Calculated properties

Formula, Symmetry, Theory, Cell volume per atom [Å³ per atom]
Al2Au2La, "I4/mmm, #139", r2SCAN, 21.0
Mn5Na5P4N, "P4/n, #85", r2SCAN, 18.1
FeMg6O8, "Fm-3m, #225", r²SCAN+U, 9.7
CrNaON, "I212121, #24", r²SCAN+rVV10, 13.0
Mn2NiSe4, "C2/m, #12", r²SCAN+rVV10, 19.2
La2PtI2, P-3m1, vdW-DF-cx, 34.5
MgBaTeSe, "P63mc, #186", HSEsol, 35.4
Al2FeF9, "P-3m1, #164", r²SCAN+U, 12.5